Computed values

| formula | functional | remark | base-10 logarithm of the desorption rate constant in s⁻¹ at 200 °C | base-10 logarithm of the desorption rate constant in s⁻¹ at 300 °C | base-10 logarithm of the desorption rate constant in s⁻¹ at 400 °C |
|---|---|---|---|---|---|
| SiCl3CH3 adsorbed on Si-terminated C54-TiSi2(111) | detailed balance with unit sticking on r2SCAN+rVV10//rev-vdW-DF2 | the same calculation in rev-vdW-DF2 missed its lab check on binding energies | 12.5 | 13.0 | 13.4 |
| MoH2Cp2 adsorbed on Mo(111) | detailed balance with unit sticking on rev-vdW-DF2 | this method missed its lab check on binding energies; some starts fell apart, so it may be short-lived | -22.4 | -15.4 | -10.4 |
| SiBrI3 adspecies on the Si termination of tetragonal MoSi2(112) | detailed balance with unit sticking on r2SCAN+rVV10//rev-vdW-DF2 | the same calculation in rev-vdW-DF2 missed its lab check on binding energies | 9.3 | 10.6 | 11.5 |
| cyclo[C(CHCH3)CHCHCHCH] adsorbed on Ru(0001) | detailed balance with unit sticking on r2SCAN+rVV10//rev-vdW-DF2 | the same calculation in rev-vdW-DF2 missed its lab check on binding energies | -25.8 | -18.0 | -12.5 |